orthorhombic Al7GaN8 in Cmmm was studied in HSE06, where its calculated E_g equals 4.9 eV.

Within HSE06, hexagonal AlLaSi in P-6m2 is found to have an E_f of -0.8 eV per atom.

orthorhombic BaSbBi in Cmmm (at 4.5 GPa) was studied in r2SCAN, where its atomic volume equals 33 Å³/atom.

tetragonal In2CuAsTe2 in I-4m2 was studied in PET-OMAD-S (machine-learned potential), where its C44 equals 28.17 GPa, its Poisson's ratio (Hill) equals 0.323, its isotropic aggregate V_P equals 3.613 km/s, its v_t (polycrystal) equals 1.849 km/s and its Debye temperature Θ_D from the average sound velocity equals 200.1 K.